First-principles data

Calculations on cesium lutetium magnesium telluride (CsLuMgTe₃) in Cmcm with r²SCAN yield a K_0 of 20 GPa.
With r²SCAN+U, we obtain for hafnium titanium oxide (Hf₂TiO₆) in C2/m an average volume per atom of 10.9 Å^3/atom.
Calculations on Y6WO12 in R-3 with HSE yield a HSE06 Fermi surface complexity factor for electrons of 1.1, a minimum eigenvalue of the electron effective mass tensor at the HSE06 level of 9.51 m0, a maximum eigenvalue of the electron effective mass tensor at the HSE06 level of 23.53 m0, a minimum vertical separation between the two lowest conduction bands near the CBM (HSE06) of 0.08 eV, an assured HSE06 conduction-band complexity factor of 1.1 and an assured DOS mass m_d* for electrons from HSE06 of 11.22 m0.
Calculations on Al₃₁SbN₃₂(110) surface in P4̄3m with r²SCAN yield a surface energy per unit area of 2.06 J m⁻².
With optB86b-vdW, we obtain for BaSeO₃ in P2₁/m an average volume per atom of 17.3 Å^3/atom.
With r²SCAN, we obtain for trigonal Na₃InCl₆ a depth of the hole polaron level of 3.21 eV and a self-trapped hole (STH) binding energy of 1.25 eV.
Calculations on FeBe₁₂ intermetallic in I4/mmm with r²SCAN yield an elongation of the crystal's equilibrium form of 1.02, a flatness of the Wulff construction of 1, an area fraction of the dominant facet family in the Wulff shape of 23 %, an area-weighted mean surface energy from the Wulff construction of 2.105 J m⁻², a formation energy E_f of 5 nm NPs of 0.125 eV per atom and a sphericity Ψ of the equilibrium particle shape of 0.96.
With r²SCAN, we obtain for barium selenide (BaSe₃) in P4̄2₁m a K_0 of 33 GPa.
Calculations on PdPtTe3 in R-3m with r²SCAN+rVV10 yield a ρ of 9.58 g/cm³, an E_compound − E_competing phases of 49 meV atom⁻¹, a cohesive energy per atom of 3.97 eV per atom and a DOS at the Fermi level of 0.33 per eV per atom.
Calculations on a (231) slab of barium aluminum germanide (Ba₂AlGe₂) in Immm with r²SCAN yield a surface energy per unit area of 0.54 J m⁻².
With r²SCAN, we obtain for a (001) slab of platinum cadmium phosphide (Pt₅CdP) in P4/mmm a workfunction of 5.39 eV.
With r²SCAN, we obtain for MgAg₈Cd₃In₄ intermetallic in Pm3̄m a K_0 of 80 GPa.
Calculations on yttrium zinc sulfide (Y₂ZnS₄) in Pnma with r²SCAN yield a G-modulus of 29 GPa and an elastic modulus (E) of 78 GPa.
Calculations on rock-salt ScSb in Fm3̄m with GGA-PBEsol yield a G-modulus of 38 GPa and an elastic modulus (E) of 96 GPa.
Calculations on Mg₂AsN₃ in Cmc2₁ with r²SCAN yield a ρ of 3.83 g/cm³, an E_compound − E_competing phases of -139 meV atom⁻¹ and a cohesive energy per atom of 4.10 eV per atom.
With r²SCAN, we obtain for a (001) slab of iridium silicide (Ir₂Si) in Pnma a surface energy per unit area of 2.16 J m⁻².